Computed values

| Crystal | Symmetry | System | Functional | Mean outward displacement of first-shell atoms from the defect site [Å] | Largest host-atom relaxation distance [Å] |
|---|---|---|---|---|---|
| PtPdSi2 | Pmc21 | neutral antisite Pd on the Si sublattice (PdSi) (next to 4 Pd, 2 Pt and 2 Si), supercell size: 32 atoms | PBE | 0.074 | 0.289 |